Crystal; Symmetry; Functional; Result; experimental value
hexagonal barium scandium gallium oxide Ba2ScGaO5; P63/mmc; r2SCAN; "calculated density 5.28 g/cm3; cohesive energy 5.80 eV atom⁻¹"; -
monoclinic Ca2P2O7; P21/c; r2SCAN; "calculated density 2.95 g/cm3; energy above the convex hull of competing phases 6 meV/atom; cohesive energy 5.80 eV atom⁻¹"; density 2.95 g/cm³ (α, X-ray density, X-ray diffraction)
tetragonal lanthanum nickel silicide LaNiSi; P4/nmm; r2SCAN; "calculated density 6.19 g/cm3; cohesive energy 5.14 eV atom⁻¹; electronic DOS g(EF) 0.662 per eV per atom"; -
triclinic radium uranium oxide RaUO4; P-1; r2SCAN+rVV10; "calculated density 7.42 g/cm3; energy above the convex hull of competing phases 151 meV/atom; cohesive energy 6.46 eV atom⁻¹"; -